DFT results

rhombohedral Ca2Rh9Y (space group R-3m); DFT-r2SCAN; colour parameter L* 85; color coordinate a* 0.00; CIELAB b* 3; chroma C* 3
monoclinic CdIPo (space group C2/m); DFT-HSE06; computed energy band gap 1.21 eV
CaSc2GaO (space group P4/mmm); DFT-r2SCAN; incompressibility 91 GPa
tetragonal BaBi2Sc2 (space group I4/mmm); r²SCAN+rVV10; ωp 2.35 eV; Fermi velocity vF (rms) 3.74 ×10⁵ m/s; resistivity–mean free path product (ρλ) 35.2 ×10⁻¹⁶ Ω m²; minimum plasma energy ħω_p 2.19 eV; maximum plasma energy ħω_p 2.63 eV; ρλ product along the best axis 34.2 ×10⁻¹⁶ Ω m²
ScFeSi (space group I4/mmm); DFT-r2SCAN; ħω_p (intraband, unscreened) 3.21 eV; lowest volume plasmon energy Ep 17.14 eV; plasmonic quality factor −ε1/ε2 at 633 nm 0.05; total solar absorptance of an opaque surface 47 %; T_vis of a 10 nm film 32 %; width of the hyperbolic region 0.00 eV
cubic AlCaH6Na (space group F-43m); DFT-r2SCAN; computed smallest direct band-gap energy Eg,dir 2.74 eV
orthorhombic Ag2Hf3Mg2 (space group Cmmm); DFT-r2SCAN; V/N 20.9 Å3/atom
monoclinic C9H12N2O4 (space group P21); r²SCAN + spin-orbit coupling; valence-band spin splitting Δv 0.00 meV; spin splitting ΔCB 0.00 meV
Na3NpTi2S6 (space group C2/m); DFT-r2SCAN; spontaneous magnetization 0.29 T; spin polarization at the Fermi level 100 %
monoclinic AtBrCd (space group P21/m); r²SCAN shifted to the HSE06 gap + spin-orbit coupling; computed energy difference ΔE (absorption onset minus band gap) 0.25 eV; absorption threshold for vertical transitions at α = 10 μm⁻¹ 2.94 eV; direct-transition absorption coefficient α(589 nm) 2.0 per μm; limiting efficiency of a 0.5-micrometre-thick solar cell based on the direct absorption spectrum 19.1 %
CaZnSi (space group Pnma); DFT-r2SCAN; real permittivity ε′ at 633 nm 16; imaginary dielectric function ε2(633 nm) 20
orthorhombic CCaRu2Si (space group Cmcm); DFT-r2SCAN; formation enthalpy -0.46 eV per atom